DFT results

At the r²SCAN level, one carbon atom per cell adsorbed on CsCl-type NiAl(110) (surface area per cell: 93 Å²) (remark: not checked against measurements) shows a fraction of reflected electrons that keep their in-plane wavevector of 0.57 and a fraction of electrons reflected into another band of 0.03. At the r²SCAN level, Mn on Ga's site in InGaZnO4 in P2/m (with its cations ordered, in its lowest form at each charge) (remark: the supercell may bias an open shell's anisotropy; not checked against measurements) shows a lowest principal value of the elastic dipole (positive if it expands the crystal) (charge -1, Fermi level at the valence band top) of 2.0 eV, a middle principal value of the elastic dipole (positive if it expands the crystal) (charge -1, Fermi level at the valence band top) of 5.4 eV and a highest principal value of the elastic dipole (positive if it expands the crystal) (charge -1, Fermi level at the valence band top) of 8.6 eV. According to HSE06 on r2SCAN geometries, an O atom (neighbours Ga at 1.86 Å (which has 3 O), Zn at 1.95 Å (4 O), Zn at 1.99 Å (4 O), Zn at 2.20 Å (5 O); 2.77 Å from the defect) at an O vacancy (charge +1; the missing O was bonded to 1 Ga and 2 Zn; nearest metals Ga at 1.6 Å, Zn at 1.7 Å, Zn at 2.6 Å, Ga at 3.0 Å and Zn at 3.7 Å) in amorphous In-Ga-Zn oxide (In:Ga:Zn = 1:3:6) (remark: a learned potential made the glass; this form is never the stable one in HSE06) has a net s spin on the atom (in its PAW sphere) of 0.004 electrons and a net p spin on the atom (in its PAW sphere) of 0.065 electrons. At the HSE06 on r2SCAN+rVV10 geometries level, polar orthorhombic (Pca21) Hf0.5Zr0.5O2 with Co on 3.12% of the cation sites and compensating vacancies on 1.56% of the O sites (stress-free, one quasi-random Zr16Hf15CoO63 cell, uniform polarization reversal with oxygen crossing the cation planes, through Pbcm) shows a calculated band gap (at the transition state) of 4.04 eV. At the HSE06+D3(BJ)//r2SCAN+rVV10 level, Ir_2/SiO2(101) (α-cristobalite, 4.9 NH2 nm⁻²) (without surface reaction) (remark: the same calculation in r2SCAN+rVV10 missed its lab check; may include a change of the surface itself; rests on an intact structure that is metastable against reacting with the surface; the surface is metastable, as it has a lower form) shows an energy of the heaped or upright form less the flat-lying form of 0.22 eV. According to ωB97X-D3(BJ), gaseous Ti(CH3O)Cl3 has a dipole moment of 3.96 D. According to r2SCAN + transition-state theory, interstitial H in non-crystalline In-Ga oxide of metal ratio In:Ga = 3:1 (S8 (180-atom structural model)) (remark: a learned potential made the glass; not checked against measurements) has a ratio of the proton's diffusivity to the deuteron's (at 100 °C) of 1.5, a ratio of the proton's diffusivity to the deuteron's (at 200 °C) of 1.5, a ratio of the proton's diffusivity to the deuteron's (at 300 °C) of 1.5 and a ratio of the proton's diffusivity to the deuteron's (at 400 °C) of 1.5. According to ωB97X-D3(BJ), gaseous Sc(NCO)3⁺ (doublet, cation of: tris(isocyanato)scandium) has a shortest Sc-N distance (center to ligand) of 1.904 Å, a longest Sc-N distance (center to ligand) of 2.022 Å, a smallest N-Sc-N angle of 75 degrees and a largest N-Sc-N angle of 122 degrees. At the r2SCAN+rVV10//rev-vdW-DF2 level, the (211) face of tetragonal NbAl3 in I4/mmm (outer planes as cut: Al/Al/Al/Nb at depths of 0.0/0.4/0.8/1.3 Å, axes: 3.8 × 3.8 × 8.6 Å) (remark: not checked against measurements) shows a work function of 4.24 eV. According to LDA, Be,O-codoped wurtzite Al0.75Sc0.25N with 4.17% of the cation sites occupied by Be and 4.17% of the anion sites by O (stress-free, Al34Sc12Be2N46O2 SQS supercell, one configuration) (remark: the same calculation in r2SCAN+rVV10 missed its lab check) has an electromechanical coupling kt² of 21.1 %. According to r2SCAN+rVV10, one Y atom on free-standing monolayer h-BN with a four-atom hole (one B and its three neighbours) (remark: not checked against measurements; leaving the opening costs more) has a barrier to pass through the sheet from where it lands of 0.06 eV. At the HSE06-D3(BJ)//r2SCAN+rVV10 level, the reaction [C2H3O2]* + Ti(NMe2)4 → NMe2* + [C2H3O2]Ti(NMe2)3 (Ti(NMe2)4 = tetrakis(dimethylamido)titanium) at a full inhibitor layer of acetic acid (bound by AcOH + NH2* → C2H3O2* + NH3; 4.3 per nm²), less one molecule per cell, on amorphous Si3N4 with surface densities of 4.3 NH2 and 4.3 NH per nm² (1.16 nm² of surface per supercell) (remark: not checked against measurements; its edge-sharing tetrahedra may be unusually reactive; one patch of a glass that a learned potential made; the slab has a lower form) shows a transition-state energy (relative to the separated reactants) of 2.24 eV, an activation barrier (from the adsorbed state) of 3.12 eV, a reaction energy (from the separated reactants to the adsorbed products) of -1.20 eV and a reaction energy (from the separated reactants to the separated products) of -0.67 eV. At the GGA-PBEsol level, titanium-vacancy-assisted migration of titanium-site copper in alpha-Ti (path: the lowest for long-range travel within one plane) (remark: a rival form or path lies close; this method missed its lab check) shows a migration volume (positive if pressure raises the barrier) of 2.3 Å³, a slope of the migration barrier with tensile biaxial strain in the (001) plane of -60 meV/%, a slope of the migration barrier with tensile strain under uniaxial stress along [100] (minimum over orientations) of -44 meV/% and a slope of the migration barrier with tensile strain under uniaxial stress along [100] (maximum over orientations) of 36 meV/%. According to HSE06 on r2SCAN geometries, an O atom (bonded to 3 Ga; 3.96 Å from the defect) (the higher in coupling of 2 such) at an O vacancy (charge +2; the missing O was bonded to 3 Ga; nearest metals Ga at 1.7 Å, Ga at 2.0 Å, Ga at 2.0 Å, Ga at 3.0 Å and Ga at 3.5 Å) in a-Ga2O3 (remark: such values missed their lab check; a learned potential made the glass; includes a lasting rearrangement of the glass) has a quadrupole coupling C_Q of ¹⁷O of 7.52 MHz. At the r2SCAN on r2SCAN+rVV10 geometries level, a freestanding ZrO2 membrane with (101) faces and 8 cation layers, derived from the polar oIII polymorph (Pca2_1) (P ∥ c, OH⁻(ads) on the P+ face and H⁺(ads) on the P− face, 2 of each per 37 Å² cell) (remark: not checked against measurements; includes the effect of the field from its faces' net charge; it may have no barrier to the lower form; only metastable) shows an excess energy per surface area (mean of both faces, relative to the crystal and free H2O at 0 K) of 0.985 J/m², an energy relative to the bulk monoclinic (P21/c) phase and free H2O at 0 K of 335.1 meV per cation and an energy change from the bare film (per pair of charges put on the faces, taking up H2O, negative if favorable) of -2.119 eV. According to rev-vdW-DF2, the reaction Si2* → 2 Si* on Si-terminated tetragonal WSi2(112) (remark: this method missed its lab check; the surface itself rearranges; the saddle has no imaginary mode on a rigid slab) has an activation barrier from the adsorbed reactant of 0.25 eV. At the r2SCAN+rVV10 level, a free-standing slab model of the anatase (I41/amd) TiO2 (100) surface containing 8 cation layers ((2×1) surface cell of 72 Å², 4 HF adsorbed per side) (remark: not checked against measurements; sensitive to the arrangement of H; the k-mesh can miss a band edge) shows an electron affinity (from the bulk band edge, mean of both faces) of 5.49 eV. According to CCSD(T)//ωB97X-D3(BJ), gaseous AlCl(AsH3) (name: (arsine)chloroaluminium) (remark: not checked against measurements) has a vertical ionization energy of 8.54 eV, an adiabatic ionization energy of 7.72 eV, an adiabatic electron affinity of 0.22 eV and an anion vertical detachment energy of 0.54 eV. At the ωB97M-V//PBE0-D3(BJ) level, gaseous HfBr3 shows a ground-state spin multiplicity of 2. At the PBEsol on rescaled r2SCAN geometries level, one F atom captured by the Ta monovacancy in hexagonal TaSi2 in P6_222 (F coordinated by 2 Si, vacancy formation energy included, F referenced to F2 gas and removed Ta to elemental Ta) (remark: not checked against measurements) shows a solution energy (without zero-point energy) of 1.86 eV and a solution energy (with zero-point energy from r2SCAN) of 1.88 eV. At the B2GP-PLYP-D3(BJ)//ωB97X-D3(BJ) level, gaseous MoO2Cl(NEt2) (name: chloro(diethylamido)dioxomolybdenum) (remark: not checked against measurements) shows a vertical ionization energy of 9.33 eV, a vertical electron affinity of 0.27 eV, an adiabatic electron affinity of 1.35 eV and an anion vertical detachment energy of 2.19 eV. According to RPBE//r2SCAN+rVV10, the reaction La* + 3 F* + H(Me2amd)(g) → La vacancy + LaF2(Me2amd)(g) + HF(g) (Me2amd = N,N'-dimethylacetamidinate) at a top La atom (originally bonded to 9 F) on LaF3(0001) (1.33 nm² cell) (remark: r2SCAN+rVV10 missed its lab check on which materials etch) has an overall reaction energy per atom removed of 3.59 eV. According to r²SCAN, Sb interstitial in carbon-doped oxide (SiCOH) with CH3:Si = 2:3 (charge state q = -1, lowest-energy site per supercell, averaged over supercells) (remark: the glass is a bond-switching model) has a Bader charge of Sb of -0.11 e and a net spin moment of 0 μB. At the harmonic transition-state theory on rev-vdW-DF2 level, the reaction Al(N(CH3)2)3Cl* → Al(N(CH3)2)2Cl* + N(CH3)2* on Al/Co-terminated CoAl(110) (remark: this method missed its lab check on barriers; the program warned about an electronic state) shows a log10 of the forward rate constant in s⁻¹ (200 °C) of 8.4, a log10 of the forward rate constant in s⁻¹ (300 °C) of 9.1, a log10 of the forward rate constant in s⁻¹ (400 °C) of 9.5 and a log10 of the backward rate constant in s⁻¹ (300 °C, per site at unit coverages) of 2.1.